Calculated properties

r2SCAN+SOC run on TiTaWRu (P4mm), neutral Ti vacancy, 32-atom cell, from the pure elements (remark: doubtful: it includes the strain energy of another functional's geometry) finished: energy of formation = 4.7 eV
PBEsol run on Au₃FePt₂ (Cm) finished: formation energy per atom = 0.0 eV per atom
PET-MAD-S 1.6 (machine-learned potential) run on As₂Ca₄CdMgP₂ (Cm) finished: formation energy per atom = -1.2 eV per atom
r2SCAN+rVV10 run on CoNi (Pnma), (001) face, 9.9 Å thick film finished: vacuum work function = 4.6 eV
r2SCAN+D3(BJ) run on Bi₂In₂Te₅ (P3̄m1), Zn_In, site fraction 1/8 (remark: doubtful) finished: density of electronic states g(E) within roughly 0.4 eV on either side of the Fermi level = 0.318 states/eV per atom
TM run on O₆Ta₂V (C2/m), (010) face, 7.4 Å thick film (remark: doubtful: the gap is so narrow that the bands may be crossed or inverted) finished: computed VBM–CBM gap = 0.1 eV
r²SCAN run on GaInSe₃TeZn (P1), Ga_Te⁰, 35-atom supercell finished: mean outward displacement of first-shell atoms from the defect site = 0.007 Å, greatest distance moved by any host atom = 0.186 Å
MACE-MPA-0 (machine-learned potential) run on Ga₄NP₂Sb (Pmm2), V_Sb⁰, 32-atom host supercell, chemical potentials taken from the elemental phases finished: energy of formation = 0.4 eV
HISS run on MoV₈ (I4/mmm), (100) face, 4.5 Å thick film finished: density of electronic states g(E) within roughly 0.2 eV on either side of the Fermi level = 0.656 states/eV per atom
r²SCAN run on Cs2Al2P2S (C2/m), neutral P-on-S antisite, 35-atom cell (remark: doubtful) finished: computed largest spacing between adjacent energy levels near the Fermi level = 0.899 eV
HSE06 run on CoFe₃Mn, (010)-oriented film, slab thickness of about 8 Å, surface indexed in the ordered cell finished: total magnetic moment per atom = 2.8 Bohr magnetons per atom
PET-OMat-S (machine-learned potential) run on CdPbSn₂Te₄ (C2/m) finished: formation energy per atom = -0.3 eV per atom
PBEsol run on TeTi₂ (I4/mmm), (100) face, 8.7 Å thick film finished: vacuum work function = 3.6 eV
PBE0@PBE run on cubic gallium(III) nitride, V_Ga⁰, 32-atom supercell finished: computed HOMO-LUMO gap = 1.464 eV, total magnetic moment per cell = 3 μB, highest spin magnetic moment among all atomic sites = 0.226 μB
HSE06 run on inverse Heusler FeGaMn₂ (F4̄3m), (110) face, 4.0 Å thick film (remark: doubtful: it includes the strain energy of another functional's geometry) finished: γ_surf = 0.7 J/m²
r²SCAN run on GeSi15 (R3), Al substituting for Si (site 5 of 7), 1 in 30 finished: substitutional energy = 0.4 eV
r²SCAN run on AuCa₂Pt (Fm3̄m), V_Pt⁰, 32-atom supercell finished: density of electronic states g(E) within roughly 0.4 eV on either side of the Fermi level = 0.465 states/eV per atom
HSE06 run on AgIn₃La₂ (P3m1), (112̄0) face, 4.9 Å thick film (remark: doubtful: it includes the strain energy of another functional's geometry) finished: γ_surf = 1.0 J/m²
HSE06+D3(BJ) run on Hf2Zr2S3Se5 (Pm), Ti substituting for Zr (next to 1 S and 5 Se), 1 in 4 (remark: doubtful: it includes the strain energy of another functional's geometry) finished: substitutional energy = 0.9 eV
r2SCAN+D3(BJ)-ATM run on As₂CaCu₂ (P3̄m1) finished: density of electronic states g(E) within roughly 0.4 eV on either side of the Fermi level = 0.626 states/eV per atom
HSEsol run on BaSeTe (Imm2), V_Se⁰ (next to 2 Te), 36-atom supercell finished: density of electronic states g(E) within roughly 0.4 eV on either side of the Fermi level = 0.131 states/eV per atom
HISS+SOC run on SnS (P4/nmm), (001) surface, 17.2 Å film (remark: doubtful: it includes the strain energy of another functional's geometry) finished: γ_surf = -0.2 J/m²
mBEEF run on Co₂Mn (Cmcm), (010) face, 19.0 Å thick film (remark: doubtful: it includes the strain energy of another functional's geometry) finished: γ_surf = 2.0 J/m²
r2SCAN+SOC run on gamma-titanium monoaluminide (P4/mmm), Zr_Ti, site fraction 1/16 finished: density of electronic states g(E) within roughly 0.4 eV on either side of the Fermi level = 0.814 states/eV per atom